Calculations on tetragonal Na8Cd in I4/mmm, no. 139 with r²SCAN+rVV10 yield a rigidity modulus of 4 GPa and a Young's modulus of 10 GPa.

Calculations on orthorhombic SrTm2O4 in Pnma, no. 62 with r²SCAN yield a rigidity modulus of 77 GPa and a Young's modulus of 195 GPa.